| Compound | Space group | System | Theory | Remark | Isotropic part of the ²⁵Mg hyperfine tensor [MHz] | b(²⁵Mg) = (A∥ − a)/2 [MHz] |
|---|---|---|---|---|---|---|
| cubic magnesium oxide | #225 | Vac_O-Na_Mg pair, charge 0, spin 1/2, about C4v symmetry, nucleus: Mg with 5 O at 2.02 to 2.10 Å, 3.13 Å from the atom with the most spin, mean of 4 alike | HSE06 | the isotropic part lacks core polarization | -12.2 | -1.42 |